DFT results

Task: estimate the HSE06 hybrid DFT result for Na₂GeN₂ (space group Ibam).
Answer: calculated band gap 2.72 eV

Task: estimate the r²SCAN+U+rVV10 result for Cs3Mo2Br9 (space group R3m).
Answer: calculated band gap 3.04 eV